With PBE, we obtain for PtNi3Ge2Si2 [Pm, No. 6] a d_min(Ni–first shell) of 2.323 Å and a longest Ni–X distance (X = first-shell neighbor) of 2.988 Å.

With PBE, we obtain for Pt2Ni6GeSi7 [Pm, No. 6] a d_min(Ni–first shell) of 2.245 Å and a longest Ni–X distance (X = first-shell neighbor) of 2.853 Å.